Simulation summary

In the lab, ZrO2 (tetragonal, P42/nmc) shows a mean surface energy of 0.9 J/m² (powder, nanostructure, surface enthalpy, nanocrystalline, area from XRD crystallite size, oxide melt solution calorimetry). We ran GGA-PBE on the (1 0 0) facet of t-zirconium(IV) oxide (film thickness 7.2 Å) (remark: doubtful: it includes the strain energy of another functional's geometry) and found that its specific surface energy is 0.97 J m⁻².

We ran PET-OMat-S (machine-learned potential) on the (0 1 0) facet of ordered W0.75Mo0.25 (space group Cmmm) (film thickness 8.9 Å) and found that its specific surface energy is 3.09 J m⁻².

When GaAs (zinc-blende, F-43m) is measured, the surface energy is 0.86 J/m² ((110) face). When the (11-20) facet of WZ gallium monoarsenide (film thickness 12.0 Å) is calculated with MACE-MPA-0 (machine-learned potential), the specific surface energy is 0.52 J m⁻².

When the (1 0 0) facet of NdAu2Si2 (space group I4/mmm) (film thickness 4.3 Å) is calculated with GGA-PBEsol (remark: not the ground state), the specific surface energy is 1.25 J m⁻².

When the (1 1 0) facet of vanadium(III) nitride (VN) (space group F-43m) (film thickness 10.8 Å) is calculated with GGA-PBE, the specific surface energy is 1.41 J m⁻².

We ran MACE-MPA-0 (machine-learned potential) on the (0 1 0) facet of FeB-type titanium monosilicide (film thickness 3.6 Å) and found that its specific surface energy is 1.81 J m⁻².

We ran EAM (force field) on the (110) surface of Co2FeAl (space group P4/mmm) (6.1 Å film) and found that its specific surface energy is 1.68 J m⁻².

When the (0 0 1) facet of hafnium oxysulfide (HfOS) (space group P213) (film thickness 8.4 Å) is calculated with MACE-MPA-0 (machine-learned potential), the specific surface energy is 1.38 J m⁻².

When the (0 1 0) facet of ordered Sc0.5In0.5N (space group C2/m) (film thickness 8.1 Å) is calculated with r²SCAN, the specific surface energy is 2.39 J m⁻².

We ran rev-vdW-DF2 on the (010) surface of TaW3 (space group Cmmm) (9.0 Å film) (remark: doubtful: it includes the strain energy of another functional's geometry) and found that its specific surface energy is 3.39 J m⁻².

When the (11-20) facet of SnZnSeTe (space group R3m) (film thickness 8.1 Å) is calculated with PET-OMAD-S (machine-learned potential), the specific surface energy is 0.16 J m⁻².

When the (11-20) surface of In2Bi (space group P-6m2) (10.9 Å film) is calculated with PET-MAD-S 1.6 (machine-learned potential), the specific surface energy is 0.29 J m⁻².

When the (1 0 0) facet of ordered SrZr0.5Ti0.5O3 (space group I4/m) (film thickness 5.6 Å) is calculated with GGA-PBEsol, the specific surface energy is 1.00 J m⁻².

We ran GGA-PBEsol on the (10-10) facet of wurtzite cadmium(II) selenide (film thickness 3.7 Å) and found that its specific surface energy is 0.27 J m⁻².

When the (0 1 0) facet of ordered NiGe0.5Si0.5 (space group Pmc21) (film thickness 16.9 Å) is calculated with GGA-PBE (remark: doubtful: it includes the strain energy of another functional's geometry), the specific surface energy is 2.05 J m⁻².

In experiments on CdO (Fm-3m), the mean surface energy is 0.5 J/m² (rough surface enthalpy from heat of dissolution of powder, heat of solution calorimetry). When the (1 1 0) facet of B1 cadmium monoxide (film thickness 10.0 Å) is calculated with GGA-PBEsol, the specific surface energy is 1.36 J m⁻².